Calculated properties

When Au3NbTe2Se2 (Cmm2) is calculated with HSE06 + SOC, the undoped carriers of each sign (900 K) is 1.3e+16 per cm³. We ran r²SCAN on GaNbO$_4$ (#12) (at 300 K) and found that its frequency below which heat is carried (50%) is 67 cm-1 and its frequency below which heat is carried (90%) is 248 cm-1. We ran r²SCAN+U and HSE06 on CaFe$_2$Si$_4$O$_{12}$ (#5) and found that its elastic constant (C11) is 208 GPa, its elastic constant (C12) is 77.7 GPa, its elastic constant (C13) is 62.7 GPa, its elastic constant (C22) is 191 GPa, its elastic constant (C23) is 75.2 GPa and its elastic constant (C33) is 272 GPa. When HgZnTe$_2$ (#26) is calculated with r²SCAN+rVV10 and r²SCAN (remark: signs depend on the cell's orientation), the piezoelectric stress coefficient (e15) is -0.07 C/m², the piezoelectric stress coefficient (e24) is -0.05 C/m², the piezoelectric stress coefficient (e31) is -0.13 C/m², the piezoelectric stress coefficient (e32) is -0.09 C/m² and the piezoelectric stress coefficient (e33) is 0.04 C/m². We ran r²SCAN + SOC on p-type carriers in BrCl (#63) and found that its Seebeck coefficient at 900 K (doping 1e+18 per cm³) is 790 μV/K, its Seebeck coefficient at 900 K (doping 1e+19 per cm³) is 592 μV/K, its Seebeck coefficient at 900 K (doping 1e+20 per cm³) is 395 μV/K and its Seebeck coefficient at 900 K (doping 1e+21 per cm³) is 207 μV/K. We ran r²SCAN on NbMo$_7$ (#123) and found that its electron phonon coupling lambda is 0.27, its three lowest branches share of lambda is 11 %, its superconducting temperature is 0.00 K, its superconducting temperature anisotropic is 0.00 K, its Sommerfeld coefficient with phonon enhancement is 10 mJ/(K² mol of formula units) and its states of both spins at Fermi level is 0.43 per eV per atom. We ran r²SCAN + SOC on electrons in Ca2PtSnO6 (P21/c) and found that its Seebeck coefficient at 300 K (doping 1e+18 per cm³) is -625 μV/K, its Seebeck coefficient at 300 K (doping 1e+19 per cm³) is -428 μV/K, its Seebeck coefficient at 300 K (doping 1e+20 per cm³) is -241 μV/K and its Seebeck coefficient at 300 K (doping 1e+21 per cm³) is -86 μV/K. We ran r²SCAN on SrCaMgSbP (#36) and found that its powder d is 7.59 pm/V, its largest d with pump and harmonic polarised alike is 11.2 pm/V and its Miller ratio is 0.023 pm/V. We ran r²SCAN+rVV10 on NbOI$_3$ (#5) and found that its volume is 31 Å³/atom. When AgRhF$_6$ (#14) is calculated with HSE06, the electronic permittivity is 3.92, the refractive index is 1.98, the birefringence is 0.457, the reflectance below the gap is 0.108 and the electronic polarisability is 13.1 Å³ per formula unit. We ran r²SCAN on ilmenite KSbO$_3$ and found that its highest polar longitudinal frequency is 671 cm-1. When Ba$_3$La$_2$(CO$_3$)$_5$F$_2$ (#12) is calculated with r²SCAN, the rms displacement at 298 K (Ba, a) is 0.096 Å, the rms displacement at 298 K (Ba, b) is 0.100 Å, the rms displacement at 298 K (Ba, c) is 0.092 Å, the rms displacement at 298 K (La, a) is 0.076 Å, the rms displacement at 298 K (La, b) is 0.073 Å and the rms displacement at 298 K (La, c) is 0.080 Å. When delta-GeS$_2$ is calculated with r²SCAN+rVV10, the rms displacement along one axis at 0 K (Ge) is 0.044 Å and the rms displacement along one axis at 0 K (S) is 0.058 Å. When Mn$_2$CrTaO$_6$ (#146) (at 300 K) is calculated with r²SCAN+U, the frequency below which heat is carried (50%) is 51 cm-1 and the frequency below which heat is carried (90%) is 163 cm-1. When electron transport in GaAlO$_2$ (#166) is calculated with HSE06 + SOC, the Seebeck coefficient at 300 K (doping 1e+18 per cm³) is 154 μV/K, the Seebeck coefficient at 300 K (doping 1e+19 per cm³) is -172 μV/K, the Seebeck coefficient at 300 K (doping 1e+20 per cm³) is -153 μV/K and the Seebeck coefficient at 300 K (doping 1e+21 per cm³) is -36 μV/K. We ran HSE06 + SOC on electron transport in BiCuSnS$_4$ (#74) and found that its highest power factor over relaxation time (300 K) is 3.3 ×10¹⁰ W/(m K² s), its highest power factor over relaxation time (600 K) is 11 ×10¹⁰ W/(m K² s) and its highest power factor over relaxation time (900 K) is 22 ×10¹⁰ W/(m K² s).